CsYHgTe₃ in Cmcm / HSE06 / calculated electronic band gap 1.74 eV
CuMg2AlSe4 in I-42m / HSE06 / calculated electronic band gap 2.72 eV
half-Heusler ScAuSn in F4̄3m / HSE06 / calculated electronic band gap 0.31 eV
K₂AuSb in Cmcm / G0W0 with spin-orbit coupling / calculated electronic band gap 1.74 eV